First-principles data

Within optB86b-vdW, AlSCl (P-3m1, #164) is found to have a crystal density of 2.24 g/cm³ and an energy relative to competing phases of 38 meV atom⁻¹. As measured, AlSCl (orthorhombic) has a density of 1.87 g/cm³. BaSiH4 (Pnma) was studied in r²SCAN, where its crystal density equals 3.23 g/cm³, its energy relative to competing phases equals 69 meV atom⁻¹ and its cohesive energy Ec equals 2.98 eV atom⁻¹. WSi2P4 (P63/mmc, #194) was studied in r²SCAN, where its crystal density equals 4.50 g/cm³, its energy relative to competing phases equals -18 meV atom⁻¹ and its cohesive energy Ec equals 4.71 eV atom⁻¹. Within r2SCAN+U, Gd7Cu16TaO32 (P1, #1) is found to have a crystal density of 7.44 g/cm³ and an energy relative to competing phases of 81 meV atom⁻¹. Within r²SCAN, Ti2CO (P4/nmm, #129) is found to have a crystal density of 5.13 g/cm³, an energy relative to competing phases of 102 meV atom⁻¹, a cohesive energy Ec of 6.81 eV atom⁻¹ and a DOS at the Fermi level of 0.44 per eV per atom. Within r²SCAN, calcite-type scandium borate is found to have a crystal density of 3.44 g/cm³, an energy relative to competing phases of -18 meV atom⁻¹ and a cohesive energy Ec of 7.02 eV atom⁻¹. As measured, it has a density of 3.45 g/cm³ (calcite type). W3TeS5 (P321, #150) was studied in r2SCAN+rVV10, where its crystal density equals 7.87 g/cm³, its energy relative to competing phases equals 26 meV atom⁻¹ and its cohesive energy Ec equals 5.52 eV atom⁻¹. Within r²SCAN, Ce3CdAlS7 (P63) is found to have a crystal density of 4.71 g/cm³, an energy relative to competing phases of 20 meV atom⁻¹ and a cohesive energy Ec of 5.01 eV atom⁻¹. Within r²SCAN, Pa2SnO6 (P-1, #2) is found to have a crystal density of 8.66 g/cm³, an energy relative to competing phases of 56 meV atom⁻¹ and a cohesive energy Ec of 6.92 eV atom⁻¹. Within r²SCAN, Rb2CuNbOTe3 (P21/c) is found to have a crystal density of 4.47 g/cm³, an energy relative to competing phases of 30 meV atom⁻¹ and a cohesive energy Ec of 3.85 eV atom⁻¹. K5LaBi4Te10 (I41/a, #88) was studied in r2SCAN+rVV10, where its crystal density equals 5.57 g/cm³, its energy relative to competing phases equals 20 meV atom⁻¹ and its cohesive energy Ec equals 3.12 eV atom⁻¹. magnesium pyrovanadate (P-3, #147) was studied in r2SCAN+rVV10, where its crystal density equals 3.66 g/cm³, its energy relative to competing phases equals 120 meV atom⁻¹ and its cohesive energy Ec equals 5.74 eV atom⁻¹. As measured, Mg2V2O7 (phase not stated) has a density of 3.1 g/cm³ (298 K). Within r²SCAN, U2CN2 (P-3m1, #164) is found to have a crystal density of 12.32 g/cm³, an energy relative to competing phases of 97 meV atom⁻¹, a cohesive energy Ec of 6.74 eV atom⁻¹ and a DOS at the Fermi level of 1.08 per eV per atom. lead-tin yellow type I (P42/mbc, #135) was studied in r²SCAN, where its crystal density equals 8.06 g/cm³, its energy relative to competing phases equals -24 meV atom⁻¹ and its cohesive energy Ec equals 4.43 eV atom⁻¹. SnMo2O8 (P-3m1, #164) was studied in r²SCAN, where its crystal density equals 4.08 g/cm³, its energy relative to competing phases equals 35 meV atom⁻¹ and its cohesive energy Ec equals 5.37 eV atom⁻¹. Within r²SCAN, Hf2O3S (P21/c, #14) is found to have a crystal density of 9.64 g/cm³, an energy relative to competing phases of 71 meV atom⁻¹ and a cohesive energy Ec of 7.27 eV atom⁻¹. BaNi5Ge3 (Cmcm, #63) was studied in r²SCAN, where its crystal density equals 7.72 g/cm³, its energy relative to competing phases equals 2 meV atom⁻¹, its cohesive energy Ec equals 4.49 eV atom⁻¹ and its DOS at the Fermi level equals 0.50 per eV per atom. Within r²SCAN, Pb4Rh6O19 (I23, #197) is found to have a crystal density of 7.79 g/cm³, an energy relative to competing phases of 150 meV atom⁻¹, a cohesive energy Ec of 4.27 eV atom⁻¹ and a DOS at the Fermi level of 0.41 per eV per atom. Mg3Pd6Ga2Sb (I4/mmm, #139) was studied in PBEsol, where its crystal density equals 8.43 g/cm³ and its DOS at the Fermi level equals 0.41 per eV per atom. BaCHF2 (P-3, #147) was studied in r2SCAN+rVV10, where its crystal density equals 4.37 g/cm³, its energy relative to competing phases equals 27 meV atom⁻¹ and its cohesive energy Ec equals 5.38 eV atom⁻¹. AgHg3 (Cmcm, #63) was studied in r²SCAN, where its crystal density equals 12.46 g/cm³, its energy relative to competing phases equals 83 meV atom⁻¹, its cohesive energy Ec equals 0.98 eV atom⁻¹ and its DOS at the Fermi level equals 0.26 per eV per atom. Within r2SCAN+rVV10, CsSc18As12Te9 (P-62m) is found to have a crystal density of 4.81 g/cm³, an energy relative to competing phases of 60 meV atom⁻¹, a cohesive energy Ec of 4.90 eV atom⁻¹ and a DOS at the Fermi level of 0.32 per eV per atom. Within r2SCAN+rVV10, CdIn2GeN4 (Pmn21, #31) is found to have a crystal density of 6.87 g/cm³, an energy relative to competing phases of -3 meV atom⁻¹ and a cohesive energy Ec of 3.89 eV atom⁻¹. Within r2SCAN+rVV10, AgMg2GaTe4 (I-42m) is found to have a crystal density of 4.81 g/cm³ and a cohesive energy Ec of 3.13 eV atom⁻¹. ZrPbB (R-3m, #166) was studied in PBEsol, where its crystal density equals 9.60 g/cm³, its energy relative to competing phases equals 85 meV atom⁻¹ and its DOS at the Fermi level equals 0.50 per eV per atom. Within r²SCAN, Rb6K12Tm5AgV12O48 (C2/m, #12) is found to have a crystal density of 4.03 g/cm³ and an energy relative to competing phases of 14 meV atom⁻¹. Within r2SCAN+U, 2H-strontium nickelate is found to have a crystal density of 5.44 g/cm³. Within r2SCAN+rVV10, Ba2Bi12Te21 (R-3, #148) is found to have a crystal density of 7.18 g/cm³, an energy relative to competing phases of 72 meV atom⁻¹, a cohesive energy Ec of 2.91 eV atom⁻¹ and a DOS at the Fermi level of 0.46 per eV per atom. Within r2SCAN+rVV10, HgBe2Te3 (Pmn21, #31) is found to have a crystal density of 6.41 g/cm³, an energy relative to competing phases of 46 meV atom⁻¹ and a cohesive energy Ec of 2.99 eV atom⁻¹. Sc4NiAu3Pb4 (I-42m, #121) was studied in r²SCAN, where its crystal density equals 10.07 g/cm³, its energy relative to competing phases equals -20 meV atom⁻¹, its cohesive energy Ec equals 4.15 eV atom⁻¹ and its DOS at the Fermi level equals 0.27 per eV per atom. Within r2SCAN+rVV10, RuSbS (Pbca, #61) is found to have a crystal density of 7.79 g/cm³, an energy relative to competing phases of 9 meV atom⁻¹ and a cohesive energy Ec of 4.73 eV atom⁻¹. In the lab, RuSbS (arsenopyrite type, P21/c) shows a density of 7.76 g/cm³ (298 K, X-ray density). Within r²SCAN, Ti4Nb2N7 (P-3m1, #164) is found to have a crystal density of 6.14 g/cm³, an energy relative to competing phases of 175 meV atom⁻¹, a cohesive energy Ec of 6.50 eV atom⁻¹ and a DOS at the Fermi level of 0.34 per eV per atom.